Computed values

compound, space group, case, functional, remark, work function [eV]
Ba4AgIn(1 0 1) surface, P4/mmm, t_film = 15.9 Å, DFT (r2SCAN), -, 2.3
NbWS2Te2, -, 2D sheet, HISS, doubtful, 5.3
Hf3Sb(1 1 0) surface, I-4, t_film = 15.7 Å, hybrid DFT (HSE06), -, 3.5
Nb4Rh(11-20) surface, R-3m, t_film = 9.1 Å, DFT-PBEsol, -, 4.5
Rb2MnCu2Te4, -, "(110) film, about 8 Å thick (on the ordered crystal's own axes), with Se for the outermost Te", DFT-PBEsol, -, 4.1
dizirconium silicide(0 0 1) surface, I4/mmm, t_film = 7.6 Å, hybrid DFT (HSE06), -, 3.2
ZrNb2Mo2, Cmcm, "(001) surface, 4.7 Å film", HSE03, -, 4.3
Ti3VC3(0 0 1) surface, Cmcm, t_film = 6.5 Å, DFT-PBEsol, -, 4.2
Nb6Mo5Ru(0 0 1) surface, Immm, t_film = 13.5 Å, hybrid DFT (HSE06), -, 4.5
Pd2ZnIn2(1 0 0) surface, P4/mbm, t_film = 10.3 Å, DFT-PBEsol, -, 4.5
SrMg2PtGe, I4mm, "(100) surface, 6.6 Å film", r2SCAN+SOC, -, 3.4
V8W, I4/mmm, "(100) surface, 8.9 Å film", WC, -, 3.2
YCuSi3, P2/m, "(100) surface, 7.9 Å film", OFR2, -, 4.1
PtHg, -, "(110) thin film, ~8 Å thick", DFT (r2SCAN), -, 4.8
ScHf2Si2(1 0 0) surface, P4/mbm, t_film = 10.5 Å, r2SCAN+SOC, -, 3.7
Rh2Pt(1 0 0) surface, I4/mmm, t_film = 8.1 Å, r2SCAN+SOC, -, 4.8
V2In, I4/mmm, "(100) surface, 6.3 Å film", DFT-PBEsol, -, 3.7
TiIrAl2(1 0 0) surface, I-4m2, t_film = 11.7 Å, DFT-PBEsol, -, 4.4
ordered In0.5Al0.5As0.5Sb0.5(1 0 0) surface, Pmmn, t_film = 17.5 Å, DFT (r2SCAN), -, 4.2
RuP3(0 0 1) surface, P-1, t_film = 18.1 Å, DFT (LDA), -, 5.3
Rh2ZnSn4, R-3m, "(10-11) surface, 3.7 Å film", DFT (r2SCAN), -, 4.4
Cu8Al, -, "(100) thin film, ≈8-Å-thick layer, film plane {110} in the underlying cubic frame", DFT-PBEsol, doubtful, 4.6
Mg4PtPdGe2(11-20) surface, P-6m2, t_film = 4.4 Å, hybrid DFT (HSE06), -, 3.8
YbZnPb(10-10) surface, P63mc, t_film = 8.1 Å, GAM, -, 3.9
Zr3SiN(1 0 0) surface, Cmcm, t_film = 3.4 Å, DFT (LDA), -, 3.4
tin diselenide, -, "Bi_{Se} center in a sheet, 1 out of 24", DFT (r2SCAN), doubtful, 5.8
TiAgIn, -, "(11-20) thin film, ~9 Å thick", DFT (r2SCAN), -, 4.5
ScAu3, Pmmn, "(001) surface, 5.0 Å film", DFT (LDA), -, 4.9
InGa2Sn(1 0 1) surface, P4/nmm, t_film = 8.2 Å, hybrid DFT (HSE06), -, 4.0
AgCu6(1 1 0) surface, Immm, t_film = 6.3 Å, DFT (LDA), -, 5.1
Zn2Ga2Al3, C2/m, "(100) surface, 11.4 Å film", DFT (r2SCAN), -, 4.3
Ir4PtAl5(1 1 0) surface, P4/mmm, t_film = 8.3 Å, r2SCAN+SOC, -, 5.1